| compound | case | functional | remark | gain in potential energy (at 119.5 fs) [eV] | gain in potential energy (at 159.9 fs) [eV] | gain in potential energy (at 411.9 fs) [eV] |
|---|---|---|---|---|---|---|
| Cl/Si(100)-(2×1) (two Cl per dimer, one on each atom) | one impact of a neutral 50 eV Ar atom, incident at 75° from the normal, on a line that passes 1.52 Å from Cl 1.9 Å above the top and 0.90 Å from Cl 1.9 Å above the top, slab at 0 K, depths below the host's highest atom, negative above it | r²SCAN molecular dynamics | one trajectory, not a mean | 5.88 | 5.69 | 2.72 |